Computed values

formula & case & method & volume per cation site (at the transition state) [Å³] & c/a ratio (at the transition state) & calculated band gap (at the transition state) [eV] \\
\hline
wurtzite AlN co-doped with Li (4.17% of cation sites) and Ta (4.17% of cation sites) & stress-free, one quasi-random Al44Li2Ta2N48 cell, lowest unconstrained path found for polarization reversal in 48 formula units & r2SCAN+rVV10 & 21.48 & 1.606 & 2.67 \\